## MoO3(C6H5O)(OH)²⁻ (aq), distorted trigonal bipyramidal, singlet, ligand bound by 1 phenolic O; ligand, in any protonation state: phenolate
ωB97M-V/SMD//B3LYP-D4 with no outer waters results
WBO for the Mo–phenolic O bond of the ligand: 0.28
lowest Mo–oxo Wiberg bond index: 1.43
highest Mo–oxo Wiberg bond order: 1.47
Wiberg index for the molybdenum–hydroxide bond: 0.60